First-principles data

formula; system; method; remark; initial-state ΔBE(Zn 1s) vs. the Zn mean in the defect-free film [eV]; initial-state Zn 1s core-level binding energy shift relative to the same atom in the defect-free structure [eV]
amorphous InGaZnO4 of low density (5.24 g/cm³); "Zn atom (bonded to 5 O; 3.99 Å from the defect) at an O vacancy (charge 0; the missing O was bonded to 2 In, 1 Ga and 1 Zn; nearest metals Ga at 1.6 Å, Zn at 1.7 Å, In at 2.5 Å, In at 3.2 Å and Ga at 3.8 Å)"; r2SCAN; "not checked against measurements; a learned potential made the glass; with the core hole its sign may differ"; -0.28; 0.05
amorphous In-Ga-Zn oxide (In:Ga:Zn = 1:1:2); "Zn atom (bonded to 4 O; 3.81 Å from the defect) at an O vacancy holding two H (charge +2; as one H on metal and a hydroxyl; the missing O was bonded to 3 In and 1 Zn; nearest metals Zn at 1.9 Å, In at 2.0 Å, In at 2.3 Å, In at 2.9 Å and Zn at 3.7 Å)"; r2SCAN; "not checked against measurements; a learned potential made the glass; without the cell's charged background, about 0.2 eV higher per unit of positive charge; with the core hole its sign may differ"; 0.41; 0.21
a-InGaZnO (In:Ga:Zn = 4:2:3); "Zn atom (bonded to 4 O; 3.55 Å from the defect) at interstitial H (charge -1; as H on metal; nearest metals In at 1.9 Å, Ga at 2.0 Å, Ga at 2.1 Å, Ga at 2.8 Å and Zn at 3.4 Å)"; r2SCAN; "not checked against measurements; a learned potential made the glass; usually not the lowest form at this charge; without the cell's charged background, about 0.2 eV higher per unit of positive charge; with the core hole its sign may differ"; -0.04; -0.07
a-Ga-Zn-O (cation ratio Ga:Zn = 1:2); "Zn atom (bonded to 4 O; 3.88 Å from the defect) at interstitial H (charge +1; as a hydroxyl; nearest metals Zn at 2.5 Å, Zn at 2.5 Å, Zn at 2.5 Å, Zn at 2.9 Å and Ga at 2.9 Å)"; r2SCAN; "not checked against measurements; a learned potential made the glass; without the cell's charged background, about 0.2 eV higher per unit of positive charge; with the core hole its sign may differ"; 0.67; -0.02